Within mBEEF, ScCdAu4 [F-43m] is found to have an average volume per atom of 18.7 Å³/atom.

Within PET-OMat-S (machine-learned potential), As$_2$Ga$_2$InP [I-4m2] is found to have an average volume per atom of 24.6 Å³/atom.